Computed values

PtIn2Se5 in P-1
functional: r2SCAN+rVV10
magnetic moment: 0.0 μB/atom

Ni2InGaO5 in C2/m, no. 12
functional: r2SCAN+U
magnetic moment: 0.0 μB/atom

WOsIr in I41/amd
functional: PBEsol
magnetic moment: 0.0 μB/atom

Ba3Cu2Ga in Cmcm, no. 63
functional: r²SCAN
magnetic moment: 0.0 μB/atom

CoInF7 in P4/nmm, no. 129
functional: r2SCAN+U+rVV10
magnetic moment: 0.0 μB/atom

AgCu2SbO4 in P-1, no. 2
functional: r2SCAN+rVV10
remark: the magnetic order is undecided
magnetic moment: 0.1 μB/atom

Cs3LiSr6Si16 in I-42d
functional: r²SCAN
magnetic moment: 0.0 μB/atom

corundum-type Mg4Nb2O9
functional: r²SCAN
magnetic moment: 0.0 μB/atom

filled skutterudite LaFe4Sb12
functional: r²SCAN
magnetic moment: 0.0 μB/atom

La2SnO4 in C2/c, no. 15
functional: r2SCAN+rVV10
magnetic moment: 0.0 μB/atom

Sc2ZrRu in Fm-3m, no. 225
functional: r²SCAN
magnetic moment: 0.5 μB/atom

PNO5 in P212121, no. 19
functional: r2SCAN+rVV10
magnetic moment: 0.0 μB/atom

SrMgFe2 in Cmmm, no. 65
functional: r²SCAN
remark: the magnetic order is undecided
magnetic moment: 1.4 μB/atom

Mn4GeSe2 in C2/m, no. 12
functional: r²SCAN
magnetic moment: 0.0 μB/atom

ordered TiCu2In0.75Al0.25 in Pm-3m, no. 221
functional: r²SCAN
magnetic moment: 0.0 μB/atom

SnSi5 in P-1, no. 2
functional: r²SCAN
magnetic moment: 0.0 μB/atom

Co4Pd in I4/m
functional: r2SCAN+rVV10
magnetic moment: 1.6 μB/atom

Na7BiSn2O10 in C2, no. 5
functional: r2SCAN+rVV10
magnetic moment: 0.0 μB/atom

LiSiB6 in Cmce
functional: r²SCAN
magnetic moment: 0.0 μB/atom

ScSn2Bi3 in R3m, no. 160
functional: r2SCAN+rVV10
magnetic moment: 0.0 μB/atom

Ba3Zn3N4 in C2/m, no. 12
functional: r²SCAN
magnetic moment: 0.0 μB/atom

orthorhombic CaTiO3
functional: r²SCAN
magnetic moment: 0.0 μB/atom

ScCrF5 in P4/nmm, no. 129
functional: r2SCAN+U
magnetic moment: 0.0 μB/atom

Sr3MoTe5 in Amm2, no. 38
functional: r²SCAN
remark: the magnetic order is undecided
magnetic moment: 0.0 μB/atom